Simulation summary

TPSS gives a neutral In-on-Al antisite in InAlN2 [R-3m] (28-atom cell, from the pure elements) (remark: doubtful: it includes the strain energy of another functional's geometry) an E_form of 3.68 eV.